First-principles data

Calculations on Ca2Mg3Au2Ga (space group Cm, #8) with DFT-r2SCAN yield an imaginary dielectric function ε2 (interband only) at 3 eV of 9.1 and an imaginary dielectric function ε2 (interband only) at 5 eV of 3.1. Calculations on Ni2CoAl (space group F-43m) with DFT-r2SCAN yield an imaginary dielectric function ε2 (interband only) at 0.5 eV of 15, an imaginary dielectric function ε2 (interband only) at 0.75 eV of 8.4, an imaginary dielectric function ε2 (interband only) at 1 eV of 16, an imaginary dielectric function ε2 (interband only) at 1.25 eV of 17, an imaginary dielectric function ε2 (interband only) at 1.5 eV of 21 and an imaginary dielectric function ε2 (interband only) at 2 eV of 14.